rhodium monotelluride (10-10)/ScPdSb (110) stack
functional: r2SCAN+rVV10
shortest distance across: 2.63 Å
interface dipole: 0.68 eV

In2Se3-tet on GaSe
functional: r2SCAN+rVV10 with HSE06 band edges
remark: this method failed a lab check: barrier for holes
hole barrier from the lower sheet into the upper: -0.857 eV

V3Sb (110) contact to tetragonal barium titanate (110)
functional: r2SCAN+rVV10 with HSE06 band edges
remark: this method failed a lab check: a barrier's change between two metals on one substrate
electron barrier: 0.04 eV
hole barrier: 3.24 eV

Pca21 ZrO2(110) on Fm-3m CoSi2(110)
functional: r2SCAN+rVV10
remark: this method missed its lab check
electronic permittivity of the film along the normal: 5.11

amorphous Ti0.6Er0.4O1.8 on GaN
functional: dielectric-dependent PBE0
remark: a learned potential made the glass; 4f levels left out
calculated insulator gap: 5.119 eV

tetragonal molybdenum dioxide (100) contact to calcium zirconate (001)
functional: r2SCAN+rVV10 with HSE06 band edges
remark: this method failed a lab check: a barrier's change between two metals on one substrate
electron barrier: 2.59 eV
hole barrier: 3.04 eV

CuAu3 (100) contact to titanium dioxide (100) (P42/mnm)
functional: r2SCAN+rVV10 with HSE06 band edges
remark: this method failed a lab check: a barrier's change between two metals on one substrate
electron barrier: 0.46 eV
hole barrier: 2.91 eV

NbIr (110)/dinickel boride (101) stack
functional: r2SCAN+rVV10
work of separation: 5.05 J/m²
shortest distance across: 2.12 Å
contact potential: -0.32 eV